We ran r2SCAN meta-GGA on MoPt3Cu2 in P4/mmm (-0.5% biaxial strain in the (001) plane) and found that its strain normal to the (001) plane is 0.670 %.